MgSbTe2Br (space group C2/m)
functional: PET-OMat-S (machine-learned potential)
lowest optical phonon at the zone centre (negative if imaginary): 31.03 cm⁻¹

Au2AgY (space group I4/mmm)
functional: DFT (PBEsol)
remark: without LO-TO splitting
highest zone-center phonon: 165 cm-1